{"formula": "tetragonal Ba2Ca4HfO8", "sg": "I4/mmm", "xc": "r²SCAN", "remark": "doubtful: the cell and its end members may not have kept one structure", "energy of mixing from Ba6HfO8 and Ca6HfO8 in the Fm-3m structure [meV/atom]": 151.4}
{"formula": "tetragonal Ba4Ca2HfO8", "sg": "I4/mmm", "xc": "MACE-MPA-0 (machine-learned potential)", "remark": "doubtful: the cell and its end members may not have kept one structure", "energy of mixing from Ba6HfO8 and Ca6HfO8 in the Fm-3m structure [meV/atom]": 116.8}